Q: What does BEEF-vdW give for an atomically thin sheet of NbNiTe5 in Cmcm (1L)?
A: The work function φ is 4.98 eV.

Q: What does HISS give for a (110) film of Mg3Ir2Ag (about 11 Å thick (on the ordered crystal's own axes))?
A: The work function φ is 4.34 eV.

Task: estimate the DFT (r2SCAN) result for the (101) surface of Sr2Cu in I4/mcm (5.1 Å film).
Answer: work function φ 2.43 eV

Task: estimate the optB88-vdW result for the (100) surface plane of Ge2Ir2La in P4/nmm (4.3-Å-thick slab).
Answer: work function φ 4.19 eV

Task: estimate the DFT (PBEsol) result for the (110) surface plane of Ru2V3 in P4/mmm (6.3-Å-thick slab).
Answer: work function φ 4.78 eV

Task: estimate the MS-PBEl result for a thin film exposing the (010) face of MoTaW2 (thickness ≈ 11 Å, indices referred to the ordered cell, Ti substituted for the outermost Mo).
Answer: work function φ 4.64 eV

Q: What does DFT (r2SCAN) give for the (001) surface plane of Ag6Au3In2 in C2/m (10.1-Å-thick slab)?
A: The work function φ is 4.21 eV.

Task: estimate the DFT (PBEsol) result for the (110) surface plane of CoY2Zn in Fm-3m (7.2-Å-thick slab).
Answer: work function φ 3.37 eV